## a shorted capacitor of polar (Pca21) HfO2 (111) between Ru(0001) electrodes, 6 cation planes thick, hcp Ru strained to fit the film, abrupt single-domain model, polarization counted from cubic fluorite, with 1/2 O removed and 1/2 F added for each outermost cation at its top interface, polarized away from the top interface
LDA on r2SCAN+rVV10 geometries results
remark: not checked against measurements
normal component of the electric field within the film (negative if directed against the polarisation): 3.0 MV/cm

## Mo/o-ZrO<sub>2</sub>/Mo stack in short circuit ((001)-oriented Pca2_1 film, (110)-oriented metal), 8 cation planes thick, bcc Mo strained to fit the film, abrupt single-domain model, polarization counted from cubic fluorite, with 1/2 O added for each outermost cation at its top interface, polarized away from the top interface
PBEsol on r2SCAN+rVV10 geometries results
remark: not checked against measurements
normal component of the electric field within the film (negative if directed against the polarisation): 1.1 MV/cm

## P4mm KNbO<sub>3</sub>(001) slab between two SrO-terminated SrMoO<sub>3</sub>(001) electrodes held at the same potential, 17 cation planes thick, ending in NbO2, cubic perovskite SrMoO3 strained to fit the film, started as one domain, polarity named as it started
r2SCAN+rVV10 results
remark: not checked against measurements; the film split into two opposed domains, so its polarization and field are only means; sensitive to the k-mesh; carriers spilled into the film in r2SCAN+rVV10, so barriers and fields reflect a pinned band edge, not the interface; rough, as the potential in the film isn't linear
normal component of the electric field within the film (negative if directed against the polarisation): 0.0 MV/cm

## MFM capacitor at V = 0 (film: Pca21 Hf<sub>0.5</sub>Zr<sub>0.5</sub>O<sub>2</sub> (001), both electrodes: TiC (111) with C termination), 8 cation planes thick, ordered alloy, rock-salt TiC strained to fit the film, single domain, polarization counted from cubic fluorite
TASK on r2SCAN+rVV10 geometries results
remark: not checked against measurements; an electrode reconstructed; an interface reacted
normal component of the electric field within the film (negative if directed against the polarisation): 2.9 MV/cm

## short-circuited capacitor of tetragonal P4mm PbTiO<sub>3</sub>(001) with Ru-terminated RuAl(001) electrodes, 16 cation planes thick, ending in TiO2 below and PbO above, CsCl-type RuAl strained to fit the film, abrupt single-domain model, polarized away from the top interface
TASK on r2SCAN+rVV10 geometries results
remark: not checked against measurements; the electrode is strained by up to 8.0%; carriers spilled into the film in r2SCAN+rVV10, so barriers and fields reflect a pinned band edge, not the interface
normal component of the electric field within the film (negative if directed against the polarisation): -2.0 MV/cm

## MFM capacitor at V = 0 (film: Pca21 Hf<sub>0.5</sub>Zr<sub>0.5</sub>O<sub>2</sub> (001), both electrodes: RuO<sub>2</sub> (100) with O termination), 8 cation planes thick, ordered alloy, rutile RuO2 strained to fit the film, abrupt single-domain model, polarization counted from cubic fluorite, with 1 O added for each outermost cation at its top interface, polarized toward the top interface
TASK on r2SCAN+rVV10 geometries results
remark: not checked against measurements; carriers spilled into the film in r2SCAN+rVV10, so barriers and fields reflect a pinned band edge, not the interface
normal component of the electric field within the film (negative if directed against the polarisation): 9.3 MV/cm

## MFM capacitor at V = 0 (film: Pca21 HfO<sub>2</sub> (001), both electrodes: TiN (111) with Ti termination), 8 cation planes thick, rock-salt TiN strained to fit the film, abrupt single-domain model, polarization counted from cubic fluorite, with 1 O added for each outermost cation at its top interface, polarized away from the top interface
RPBE on r2SCAN+rVV10 geometries results
remark: not checked against measurements
normal component of the electric field within the film (negative if directed against the polarisation): -1.3 MV/cm

## Mo/o-Hf<sub>0.5</sub>Zr<sub>0.5</sub>O<sub>2</sub>/Mo stack in short circuit ((001)-oriented Pca2_1 film, (110)-oriented metal), 8 cation planes thick, ordered alloy, bcc Mo strained to fit the film, abrupt single-domain model, polarization counted from cubic fluorite, with Ta in place of the metal of the electrode's first plane at its top interface, polarized away from the top interface
LDA on r2SCAN+rVV10 geometries results
remark: not checked against measurements
normal component of the electric field within the film (negative if directed against the polarisation): 1.0 MV/cm

## a shorted capacitor of polar (Pca21) Hf0.5Zr0.5O2 (001) on Ti-ended TiN(111) and under RuAl(110), 8 cation planes thick, ordered alloy, rock-salt TiN and CsCl-type RuAl strained to fit the film, abrupt single-domain model, polarization counted from cubic fluorite, polarized toward the top interface
TASK on r2SCAN+rVV10 geometries results
remark: not checked against measurements
normal component of the electric field within the film (negative if directed against the polarisation): 5.2 MV/cm

## shorted metal/Al<sub>0.86</sub>Sc<sub>0.14</sub>N/metal structure ((0001)-oriented wurtzite film, Ti(0001) electrodes), 8 cation planes thick, ordered alloy with zigzag chains of the rarer cation, hcp Ti strained to fit the film, single domain
TASK on r2SCAN+rVV10 geometries results
remark: not checked against measurements; an interface reacted
normal component of the electric field within the film (negative if directed against the polarisation): 7.0 MV/cm

## a shorted capacitor of wurtzite Al0.67Sc0.33N (0001) between Mo(110) electrodes, 8 cation planes thick, ordered alloy with zigzag chains of the rarer cation, bcc Mo strained to fit the film, abrupt single-domain model, with Ru in place of the metal of the electrode's first plane at its top interface, polarized toward the top interface
RPBE on r2SCAN+rVV10 geometries results
remark: not checked against measurements; an electrode reconstructed
normal component of the electric field within the film (negative if directed against the polarisation): 1.5 MV/cm

## short-circuited capacitor of tetragonal P4mm PbTiO<sub>3</sub>(001) with Ni-terminated NiAl(001) electrodes, 16 cation planes thick, ending in TiO2 below and PbO above, CsCl-type NiAl strained to fit the film, abrupt single-domain model, polarized away from the top interface
LDA on r2SCAN+rVV10 geometries results
remark: not checked against measurements; carriers spilled into the film in r2SCAN+rVV10, so barriers and fields reflect a pinned band edge, not the interface
normal component of the electric field within the film (negative if directed against the polarisation): -3.9 MV/cm

## Pt(111)/wz-Al<sub>0.67</sub>Sc<sub>0.33</sub>N(0001)/Pt(111) heterostructure under short-circuit conditions, 8 cation planes thick, ordered alloy with zigzag chains of the rarer cation, fcc Pt strained to fit the film, abrupt single-domain model, with Ga in place of all the outermost cations at its top interface, polarized toward the top interface
r2SCAN+rVV10 results
remark: not checked against measurements
normal component of the electric field within the film (negative if directed against the polarisation): 2.8 MV/cm

## Ir(001)/P4mm-PbZr<sub>0.5</sub>Ti<sub>0.5</sub>O<sub>3</sub>(001)/Ir(001) junction in short circuit, 17 cation planes thick, ending in PbO, ordered alloy, fcc Ir strained to fit the film, abrupt single-domain model
RPBE on r2SCAN+rVV10 geometries results
remark: not checked against measurements
normal component of the electric field within the film (negative if directed against the polarisation): 0.2 MV/cm

## MFM capacitor at V = 0 (film: Pca21 HfO<sub>2</sub> (001), both electrodes: ZrN (111) with Zr termination), 8 cation planes thick, rock-salt ZrN strained to fit the film, abrupt single-domain model, polarization counted from cubic fluorite
LDA on r2SCAN+rVV10 geometries results
remark: not checked against measurements; the electrode is strained by up to 6.9%
normal component of the electric field within the film (negative if directed against the polarisation): -1.9 MV/cm

## Ru/o-Hf<sub>0.5</sub>Zr<sub>0.5</sub>O<sub>2</sub>/Ru stack in short circuit ((111)-oriented Pca2_1 film, (0001)-oriented metal), 6 cation planes thick, ordered alloy, hcp Ru strained to fit the film, abrupt single-domain model, polarization counted from cubic fluorite, with Zr in place of all the outermost cations at its top interface, polarized away from the top interface
r2SCAN+rVV10 results
remark: not checked against measurements
normal component of the electric field within the film (negative if directed against the polarisation): 1.3 MV/cm